| Compound | System | Method | Remark | Result |
|---|---|---|---|---|
| amorphous oxide of In and Zn in the atomic ratio 5:1 | O atom (neighbours In at 2.08 Å (which has 5 O), In at 2.12 Å (5 O), In at 2.24 Å (6 O), In at 2.27 Å (6 O); 3.43 Å from the defect) at an O vacancy (charge +2; the missing O was bonded to 4 In; nearest metals In at 2.3 Å, In at 2.5 Å, In at 2.6 Å, In at 2.7 Å and Zn at 3.2 Å), 1 eV broadening, energy scale calibrated to ZnO's measured peak | r2SCAN with half a core hole | such values missed their lab check; a learned potential made the glass | onset of the O K-edge absorption (where the cross-section reaches 0.25 Mb) 531.12 eV; centroid of the O K-edge absorption (over 528 to 548 eV) 538.44 eV; peak energy of the O K-edge absorption (1st of 3 peaks) 533.2 eV; peak energy of the O K-edge absorption (2nd of 3 peaks) 538.6 eV; peak energy of the O K-edge absorption (3rd of 3 peaks) 540.9 eV |
| amorphous In-Zn oxide (In:Zn = 1:2) | O atom (neighbours Zn at 1.92 Å (which has 4 O), In at 2.08 Å (5 O), Zn at 2.14 Å (4 O), In at 2.20 Å (6 O)), defect-free, quenched sample 2, 1 eV broadening, energy scale calibrated to ZnO's measured peak | r2SCAN with half a core hole | such values missed their lab check; a learned potential made the glass | onset of the O K-edge absorption (where the cross-section reaches 0.25 Mb) 531.42 eV; centroid of the O K-edge absorption (over 528 to 548 eV) 538.79 eV; peak energy of the O K-edge absorption (1st of 4 peaks) 533.6 eV; peak energy of the O K-edge absorption (2nd of 4 peaks) 536.1 eV; peak energy of the O K-edge absorption (3rd of 4 peaks) 538.5 eV; peak energy of the O K-edge absorption (4th of 4 peaks) 543.0 eV |
| amorphous In-Ga-Zn-O (In:Ga:Zn = 2:1:1) | O atom (of a hydroxyl; neighbours Zn at 2.10 Å (which has 4 O), In at 2.21 Å (5 O), In at 2.28 Å (5 O); H at 1.007 Å; 1.01 Å from the defect) at interstitial H (charge +1; as a hydroxyl; nearest metals Ga at 2.5 Å, Zn at 2.6 Å, In at 2.7 Å, Zn at 2.8 Å and In at 3.0 Å), 1 eV broadening, energy scale calibrated to ZnO's measured peak | LAK with a full core hole on r2SCAN geometries | such values missed their lab check; a learned potential made the glass; includes a lasting rearrangement of the glass | onset of the O K-edge absorption (where the cross-section reaches 0.25 Mb) 532.86 eV; centroid of the O K-edge absorption (over 528 to 548 eV) 539.58 eV; peak energy of the O K-edge absorption (1st of 3 peaks) 534.2 eV; peak energy of the O K-edge absorption (2nd of 3 peaks) 539.9 eV; peak energy of the O K-edge absorption (3rd of 3 peaks) 545.9 eV |
| amorphous InGaZnO4 of low density (4.75 g/cm³) | O atom (neighbours Ga at 1.81 Å (which has 4 O), Ga at 1.85 Å (4 O), Zn at 1.96 Å (4 O)), defect-free, quenched sample 5, 1 eV broadening, energy scale calibrated to ZnO's measured peak | r2SCAN with half a core hole | such values missed their lab check; a learned potential made the glass | onset of the O K-edge absorption (where the cross-section reaches 0.25 Mb) 532.94 eV; centroid of the O K-edge absorption (over 528 to 548 eV) 539.29 eV; peak energy of the O K-edge absorption (1st of 2 peaks) 536.1 eV; peak energy of the O K-edge absorption (2nd of 2 peaks) 538.0 eV |